crystal; case; functional; remark; shortest bond length Ti-Si [Å]; longest bond length Ti-Si [Å]; bond length Ti-Cl (to the adsorbate) [Å]
bare (001) surface of C54-TiSi₂; "surface Ti atom (bonded to 8 Si, and to Cl of the adsorbate; 0.1 Å above the adsorbate-free surface's top heavy atom; one of 2 alike) beside reacted SiH2Cl2 (split into SiH2 (on Si and Ti) and 2 × Cl (on Ti)), surface coverage 0.64 nm⁻²"; r2SCAN+rVV10; "the thin slab distorts; the surface is metastable, as it has a lower form; other products may be lower"; 2.66; 2.87; 2.26